chalcopyrite AgGaS2 in I-42d, (110) surface; the study of adsorption in HSE06 (starting from r2SCAN+rVV10's structures); HSE06 ΔE_ads(C) 4.99 eV
AlSb in F-43m, (110) surface; the study of adsorption in HSE06 (starting from r2SCAN's structures); HSE06 ΔE_ads(C) 4.22 eV
BaIr₂Zn₂ in I4/mmm, (001) facet; the study of adsorption in HSE06 (starting from r2SCAN's structures); HSE06 ΔE_ads(C) 0.82 eV; HSE06 ΔE_ads(O) -0.60 eV; E_ads(C) − E_ads(O) (HSE06) 1.416 eV
Ni₂As in P6̄2m, (101̄1) facet; the study of adsorption in HSE06 (starting from r2SCAN's structures); HSE06 ΔE_ads(C) 2.565 eV; ΔE_ads(CH₃) at the HSE06 level 0.58 eV; HSE06 adsorption energy difference E_ads(C) − E_ads(CH₃) 1.99 eV
CuGeAsTe in I2₁2₁2₁, (112) facet; the study of adsorption in HSE06 (starting from r2SCAN+rVV10's structures); HSE06 ΔE_ads(C) 3.41 eV